Simulation summary

As measured, Sb (α-As type, R-3m) has a Poisson's ratio of 0.25. PBEsol gives Sb (space group Pm-3m) a polycrystalline Poisson's ratio ν (Hill average) of 0.334.